Simulation summary

formula; space group; functional; result
Sr2RuCu3Ge4; P-4m2, #115; DFT-r2SCAN; "states at the Fermi level per eV per atom of its element (Sr 4d) 0.36; states at the Fermi level per eV per atom of its element (Ru 4d) 1.13; states at the Fermi level per eV per atom of its element (Cu 3d) 0.14; states at the Fermi level per eV per atom of its element (Ge 4s) 0.051; states at the Fermi level per eV per atom of its element (Ge 4p) 0.40"
C20H18O8; P-1, #2; r2SCAN with spin–orbit coupling; "valence spin splitting 0.00 meV; valence spin splitting coefficient α 0.00 eV Å; conduction spin splitting 0.00 meV; conduction spin splitting coefficient α 0.00 eV Å"
Au3SnSb2; I4/mmm; DFT-r2SCAN; states at the Fermi level 0.34 per eV per atom
Li3PoO3(OH); P2_1/m, #11; r2SCAN+rVV10; "electron mass within layers 1.5 m_e; electron density of states mass 2.7 m_e; effective density of conduction states at 300 K 1.1e+20 per cm³; distance to the next conduction band 0.08 eV; hole mass 2.4 m_e; hole mass within layers 4.0 m_e"